DFT results

activated complex through which CrO2Cl2 and BH3 exchange ligands in the gas phase to form CrH(O)2Cl and BH2Cl, step 2 of 2 on the singlet surface by ωB97X-D3(BJ) => d(B–Cl) for the bond formed by the reaction 1.86 Å, Mayer bond order of the new B–Cl bond made by the reaction 0.90
gaseous BCl2(SMe)⁻, doublet, anion of: dichloro(methanethiolato)borane by ωB97X-D3(BJ) => distance between the central B atom and a coordinating Cl atom 1.856 Å, distance between B and S 1.843 Å, θ_Cl-B-Cl 111 deg, Cl–B–S angle 116 deg
the gas-phase silylation BCl3 + Si2Cl6 → BCl2SiCl3 + SiCl4 by ωB97X-D3(BJ) => bond length r(B–Cl) (reactant 1, reacting bond) 1.74 Å, first-reactant Mayer bond order for the B–Cl bond that undergoes reaction 1.33, first reactant's Hirshfeld charge on boron 0.16 e, reactive silicon–silicon bond length in the second reactant 2.31 Å, MBO(Si–Si) for the reacting bond in the second reactant 0.90, net atomic charge of the reacting Si in reactant 2 by Hirshfeld partitioning 0.24 e
gaseous BCl2(AsH3), name: (arsine)dichloroboron by ωB97X-D3(BJ) => distance between the central B atom and a coordinating Cl atom 1.777 Å, distance between B and As 1.982 Å, As–B–Cl angle 115 deg, θ_Cl-B-Cl 122 deg
the transition state of the gas-phase silylation BCl3 + SiH4 → BCl2SiH3 + HCl, singlet path by ωB97X-D3(BJ) => interatomic distance R(B-Cl) of the cleaving bond 2.19 Å, B-Cl Mayer bond order (breaking bond) 0.60, interatomic distance R(H-Si) of the cleaving bond 1.94 Å, H-Si Mayer bond order (breaking bond) 0.21, forming B–Si bond length 2.13 Å, MBO of the forming B–Si bond 0.72
gaseous BCl(OEt)⁺, singlet, cation of: chloro(ethoxo)boron by ωB97X-D3(BJ) => distance between B and Cl 1.639 Å, distance between B and O 1.222 Å, Cl–B–O angle 179 deg
gaseous BCl3 by PBE0-D3(BJ) => coordination bond length B-Cl, central atom to ligand 1.737 Å, intrinsic atomic orbital (IAO) charge of the central B atom 0.14 e, net Bader charge on the B center 2.07 e
gaseous BCl2(acac)⁺, doublet, cation of: (acetylacetonato)dichloroborane by ωB97X-D3(BJ) => distance between the central B atom and a coordinating Cl atom 1.880 Å, distance between the central B atom and a coordinating O atom 1.423 Å, θ_Cl-B-Cl 85 deg, Cl–B–O angle 113 deg, θ_O-B-O 116 deg
intermediate of the gas-phase ligand exchange ScCp2Cl + BH3 → ScHCp2 + BH2Cl, singlet state, old and new bonds both present by ωB97X-D3(BJ) => d(B–Cl) for the bond formed by the reaction 1.96 Å, Mayer bond order of the new B–Cl bond made by the reaction 0.69
gaseous BCl2(NHMe)⁺, doublet, cation of: dichloro(methylamino)borane by ωB97X-D3(BJ) => distance between the central B atom and a coordinating Cl atom 1.704 Å, distance between B and N 1.522 Å, θ_Cl-B-Cl 127 deg, Cl-B-N bond angle (min.) 115 deg, ∠(Cl–B–N)_max 118 deg